Computed values

| Formula | Case | Functional | Remark | Result |
|---|---|---|---|---|
| α-cristobalite SiO2(101) with 4.9 single silanols per nm² | reaction O-H* + MoO2Cl2 → O-MoO2Cl* + HCl at a full inhibitor layer of (dimethylamino)trimethylsilane (bound by SiMe3(NMe2) + H* → SiC3H9* + C2H7N; 2.5 per nm²), 1.63 nm² cell | r2SCAN+rVV10 | not checked against measurements | transition-state energy relative to the separated reactants 0.54 eV; activation barrier from the adsorbed state 0.96 eV; E(adsorbed products) − E(separated reactants) 0.07 eV; reaction energy to the fully separated products, referenced to the separated reactants 0.07 eV |
| amorphous Si₃N₄ surface with 4.3 NH₂ nm⁻² and 4.3 NH nm⁻² | reaction N-H* + Ru(tmm)(CO)3 → N-Ru(CO)3(tmm·H)* (Ru(tmm)(CO)3 = tricarbonyl(trimethylenemethane)ruthenium) at a full inhibitor layer of methanesulfonic acid (bound by MeSO3H + NH2* → CH3SO3* + NH3; 3.4 per nm²), 1.16 nm² of surface per supercell | ωB97M-V//r2SCAN+rVV10 | not checked against measurements; a higher saddle may lie on the way; from a constrained structure, not a true saddle; its edge-sharing tetrahedra may be unusually reactive; one patch of a glass that a learned potential made; the slab has a lower form; the true top may be higher | transition-state energy relative to the separated reactants 2.25 eV; activation barrier from the adsorbed state 2.99 eV; shift of the transition-state energy by the inhibitor, inhibited less uninhibited surface, each at its best site 1.70 eV |
| pristine TiN(100) | reaction Ru(tmm)(CO)3 → Ru(tmm)(CO)2* + CO* (Ru(tmm)(CO)3 = tricarbonyl(trimethylenemethane)ruthenium) at a full inhibitor layer of 1,2,4-triazole (bound by triazole → C2H2N3* + ½ H2; 5.6 per nm²), 1.78 nm² of surface per supercell | optB88-vdW//r2SCAN+rVV10 | not checked against measurements; from a constrained structure, not a true saddle | transition-state energy relative to the separated reactants 3.47 eV; activation barrier from the adsorbed state 4.21 eV; shift of the transition-state energy by the inhibitor, inhibited less uninhibited surface, each at its best site 4.04 eV |
| a-Al₂O₃ with a surface OH coverage of 7.2 per nm² | reaction O-H* + AlMe3 → O-AlMe2* + CH4 (AlMe3 = trimethylaluminium) at a full inhibitor layer of aniline (bound by aniline + OH* → C6H6N* + H2O; 4.5 per nm²), less one molecule per cell,, 1.11 nm² of surface per supercell | optB88-vdW//r2SCAN+rVV10 | not checked against measurements; one patch of a glass that a learned potential made; the slab has a lower form | transition-state energy relative to the separated reactants -0.08 eV; activation barrier from the adsorbed state 0.99 eV; shift of the transition-state energy by the inhibitor, inhibited less uninhibited surface, each at its best site 1.39 eV; E(adsorbed products) − E(separated reactants) -1.96 eV; reaction energy to the fully separated products, referenced to the separated reactants -2.08 eV |
| a-HfO₂ with a surface OH coverage of 6.7 per nm² | reaction O-[C3H9Si]* + Hf(OtBu)4 → O-Hf(OtBu)3* + [C3H9Si]OtBu (Hf(OtBu)4 = tetrakis(tert-butoxo)hafnium) at a full inhibitor layer of (dimethylamino)trimethylsilane (bound by SiMe3(NMe2) + H* → SiC3H9* + C2H7N; 2.5 per nm²), less one molecule per cell,, 1.19 nm² of surface per supercell | rev-vdW-DF2//r2SCAN+rVV10 | not checked against measurements; an unconfirmed saddle; one patch of a glass that a learned potential made | transition-state energy relative to the separated reactants 0.91 eV |
| a-MgSiO₃ | reaction Si-O + NH3 → Si-NH2 + H-O of one molecule with one Si-O bond, lowest obtained in a survey of bonds of the same type | r2SCAN+rVV10 | barely checked against measurements; a learned potential made the glass; probably about 0.2 eV too low, to judge by coupled cluster on molecules; the search is unsure in glasses with a metal; the attacked bond doesn't fully break; a higher saddle may lie on the way | energy of the transition state with respect to the separated reactants (free molecule and glass) 0.26 eV |
| organosilicate glass (SiCOH) with one methyl group to three Si (modelled as Si30C10O55H30) | reaction Si-O + NH3 → Si-NH2 + H-O of one molecule with one Si-O bond, at one 1.61 Å bond picked as typical, with the attacked Si bonded to 4 O, and the leaving O to 2 Si at an angle of 132° to the bond | r2SCAN on r2SCAN+rVV10 geometries | barely checked against measurements; the glass is a bond-switching model; probably about 0.2 eV too low, to judge by coupled cluster on molecules | energy of the transition state with respect to the separated reactants (free molecule and glass) 1.86 eV; activation energy relative to the molecule's lowest-energy state next to the bond 2.03 eV |
| clean (110) surface of molybdenum | reaction Mo(CO)6 → Mo(CO)5* + CO* at a full inhibitor layer of 1,3-dimethylimidazol-2-ylidene (bound by IMe → C5H7N2* + ½ H2; 2.6 per nm²), less one molecule per cell,, 1.54 nm² of surface per supercell | optB88-vdW//r2SCAN+rVV10 | not checked against measurements; from a constrained structure, not a true saddle | transition-state energy relative to the separated reactants -4.10 eV; shift of the transition-state energy by the inhibitor, inhibited less uninhibited surface, each at its best site 0.22 eV |